Formula  Symmetry  System  Theory  Electronic DOS in a window of about ±0.4 eV centered on the Fermi energy [states/eV per atom]
BaMgAg2In  I-4m2  Cs substituting for Ba, 1 in 5  LDA  0.553
tetragonal Ni-In-Bi compound Ni8In2Bi  P4/mmm  -  HSE06  0.527
Ta7Mo  P2/m  -  PBEsol  1.206
tetragonal Ti-W-Cu compound Ti2WCu  P4/mmm  neutral V_Cu defect, 32-atom simulation cell  r2SCAN+D3(BJ)-ATM  0.935
triclinic Pd-Au-Al compound Pd2Au8Al  P-1  neutral V_Au defect (site 4 of 4), 33-atom simulation cell  PBEsol  0.368
orthorhombic platinum palladium silicide PtPdSi  Pnma  neutral V_Si defect, 24-atom simulation cell  HSE06  0.247
tetragonal La8Ge5Te  I-4  neutral V_La defect (9-fold site), 28-atom simulation cell  PBEsol  0.630
hexagonal Sr-Mg-Zn compound SrMg6Zn4  P-6m2  Pb_Mg defect (12-fold site), 1 out of 18  optPBE-vdW  0.371